Calculated properties

FePd6Au5 [Cmmm], (010) surface, 11.9 Å film / PBEsol / work function: 5.27 eV
Ni2Se3 [R-3c], (0001) surface, 7.8 Å film / r2SCAN / work function: 5.26 eV
YZrB4(11-20) surface [P6/mmm], 9.6 Å slab / SG4 / work function: 3.22 eV
Pt3Ni7(100) surface [C2/m], 12.8 Å slab / PBEsol / work function: 4.92 eV